DFT results

Ta2NbWO6 (space group R3, rhombohedral) by GGA-PBEsol → energy of formation -2.05 eV/atom
Pb2CdSe2Te (space group P3m1, trigonal) by DFT-LDA → energy of formation -0.43 eV/atom
Cu2CaSnSSe3 (space group Cm) by AM05 (remark: doubtful: it includes the strain energy of another functional's geometry) → energy of formation -0.63 eV/atom
ordered YAl0.5In0.5Cl4 (space group P-1, triclinic) by SCAN (remark: doubtful: it includes the strain energy of another functional's geometry) → energy of formation -1.94 eV/atom
Rb2PtSe2 (space group Immm, orthorhombic) by r2SCAN meta-GGA → energy of formation -1.07 eV/atom
NaHgPS4 (space group I-4, tetragonal) by PET-MAD-S 1.6+D3(BJ) (machine-learned potential) → energy of formation -0.61 eV/atom
SrWS4 (space group I41/a, tetragonal) by GGA-PBEsol → energy of formation -0.97 eV/atom
In2Ga5As6Sb (space group R3m, rhombohedral) by PET-OMAD-S (machine-learned potential) → energy of formation -0.23 eV/atom
SrPdAu4 (space group P-6m2) by vdW-DF-cx → energy of formation -0.47 eV/atom
HfMo2Se2Te4 (space group P-6m2, hexagonal) by optB88-vdW (remark: doubtful: it includes the strain energy of another functional's geometry) → energy of formation -0.53 eV/atom
ordered Ba0.5Sr0.5Te (space group R3m, rhombohedral) by GGA-PBEsol → energy of formation -1.70 eV/atom
CsNa2YCl6 (space group R3, rhombohedral) by DFT-LDA → energy of formation -2.23 eV/atom
PbCd2ZnSe4 (space group Pm, monoclinic) by SCAN (remark: doubtful: it includes the strain energy of another functional's geometry) → energy of formation -0.58 eV/atom
CsAuS2 (space group P4/mbm, tetragonal) by PET-MAD-S 1.6+D3(BJ) (machine-learned potential) → energy of formation -0.77 eV/atom
Cs3La3Te5S (space group Cm) by r²SCAN+D3(BJ)-ATM (remark: doubtful: it includes the strain energy of another functional's geometry) → energy of formation -1.82 eV/atom
Ca2RhNiZn (space group Imm2, orthorhombic) by r2SCAN meta-GGA → energy of formation -0.37 eV/atom
Zn2PCl2 (space group C2/m, monoclinic) by WC → energy of formation -0.69 eV/atom
CrP2 (chromium diphosphide) (space group P-6m2, hexagonal) by GGA-PBEsol → energy of formation -0.45 eV/atom
NaPbSeI (space group R3m, rhombohedral) by PET-MAD-S 1.6 (machine-learned potential) → energy of formation -1.11 eV/atom
orthorhombic-II zirconium oxide by GGA-PBEsol (remark: doubtful: two programs disagree under PBEsol) → energy of formation -3.46 eV/atom; vs experiment: ZrO2 (monoclinic, P21/c): formation enthalpy = -258.1 kcal/mol
BaB2GeO6 (space group R-3) by GGA-PBEsol → energy of formation -2.44 eV/atom
Pb6SnS7 (space group R-3m, rhombohedral) by GGA-PBEsol → energy of formation -0.55 eV/atom
IrNiIn4 (space group P4/mmm, tetragonal) by HSE06 hybrid DFT → energy of formation -0.22 eV/atom
Ra4SO3 (space group C2/m, monoclinic) by GGA-PBEsol → energy of formation -2.18 eV/atom
TiIrRuGe (space group I-4m2, tetragonal) by GGA-PBEsol → energy of formation -0.64 eV/atom
ordered CdS0.75Se0.25 (space group Cm, monoclinic) by r2SCAN meta-GGA → energy of formation -0.81 eV/atom
Sc3SbSe2Te4 (space group R3m, rhombohedral) by N12 (remark: doubtful: it includes the strain energy of another functional's geometry) → energy of formation -0.95 eV/atom
Zr4Au3In (space group P4/mmm, tetragonal) by HSE06 hybrid DFT → energy of formation -0.45 eV/atom
Nb2Mo2CN3 (space group Pm, monoclinic) by GGA-PBEsol → energy of formation -0.84 eV/atom
TiSi2C3 (space group P3m1) by GGA-PBEsol → energy of formation -0.14 eV/atom
Na2HOBr (space group P21/m, monoclinic) by r2SCAN meta-GGA → energy of formation -1.62 eV/atom
Mg3Te2Cl2 (space group I213, cubic) by r2SCAN meta-GGA → energy of formation -1.42 eV/atom